Q: What does r²SCAN+rVV10 give for trigonal KPdInCl6 (space group No. 149)?
A: The heat of formation is -1.4 eV atom⁻¹.

Task: estimate the r²SCAN+rVV10 result for tetragonal Sr2InBi4 (space group No. 139).
Answer: spectral reflectance R(λ) at 450 nm 68 %, spectral reflectance R(λ) at 550 nm 70 %, spectral reflectance R(λ) at 633 nm 73 % and spectral reflectance R(λ) at 650 nm 73 %

Task: estimate the r2SCAN result for Pd7SnBi2As2 (space group I4/mmm).
Answer: unscreened free-carrier plasma energy ħω_p 4.38 eV, lowest principal unscreened plasma frequency 1.59 eV, energy of the lowest-lying plasmon 14.04 eV, plasmonic quality factor −ε1/ε2 at 633 nm 0.62, solar absorptance at zero transmittance 32 % and visible light transmittance of a 10 nm film 21 %

Q: What does r²SCAN shifted to the HSE06 gap with spin–orbit coupling give for orthorhombic BaPb4S5 (space group No. 71)?
A: The computed offset of the absorption onset above the band gap is 0.12 eV, the direct optical absorption onset E_onset at 10 μm⁻¹ is 1.76 eV, the absorption coefficient at 589 nm from direct transitions is 20 per μm and the ideal solar cell efficiency η (thickness L = 0.5 μm, direct absorption) is 28.6 %.

Task: estimate the r2SCAN result for NpAm(PO4)2 (space group P-1).
Answer: net spin moment 0.8 Bohr magnetons per atom

Task: estimate the r²SCAN+U result for trigonal KAgPuBr6 (space group No. 163).
Answer: size of the spin moment per plutonium atom with spin-orbit interaction included 3.85 μB and total spin magnetization with SOC 3.86 μB per formula unit

Task: estimate the r²SCAN+rVV10 result for monoclinic C10H10Cu3N4O12 (space group No. 14).
Answer: bulk modulus B 38 GPa

Q: What does r2SCAN give for orthorhombic Ta3WIr4 (space group No. 47)?
A: The heat of formation is -0.6 eV atom⁻¹.

Task: estimate the r2SCAN result for hexagonal Pa2ZnSi3 (space group No. 187).
Answer: density of states at the Fermi level with spin-orbit coupling 1.01 per eV per atom

Task: estimate the r²SCAN+rVV10 result for monoclinic K3AgNp2S6 (space group No. 12).
Answer: heat of formation -1.6 eV atom⁻¹

Task: estimate the r2SCAN result for orthorhombic La2Mg4CoPd (space group No. 38).
Answer: minimum Mg–Co interatomic distance 2.80 Å, minimum Mg–Pd interatomic distance 2.80 Å, minimum La–Co interatomic distance 2.95 Å and minimum La–Pd interatomic distance 2.95 Å

Q: What does GW (G0W0@r²SCAN) give for monoclinic MnBO3 (space group No. 15)?
A: The computed minimum direct energy gap is 1.65 eV, the bandgap calculated with spin–orbit coupling (SOC) is 1.57 eV, the magnitude of the valence-band-edge exchange splitting is 1.99 eV, the magnitude of the conduction-band-edge exchange splitting is 1.67 eV, the Z factor at the valence band edge is 0.69 and the QP weight at the CBM is 0.66.

Q: What does r2SCAN give for tetragonal Ni9Ga2Sb (space group No. 123)?
A: The DOS at the Fermi level is 0.46 per eV per atom.

Q: What does r2SCAN give for orthorhombic CsNa2LiH4 (space group No. 63)?
A: The Bader volume averaged over Cs sites is 36.0 Å^3, the Bader volume averaged over Na sites is 10.5 Å^3, the Bader volume averaged over Li sites is 3.9 Å^3 and the Bader volume averaged over H sites is 18.4 Å^3.

Q: What does r2SCAN give for monoclinic Cu2O (space group No. 11)?
A: The density is 6.35 g cm⁻³.
In experiments on Cu2O (cubic, Pn-3m), the density is 6 g/cm³.

Task: estimate the r²SCAN+rVV10 result for AuSb2 (space group Cmcm).
Answer: DOS at the Fermi level 0.42 per eV per atom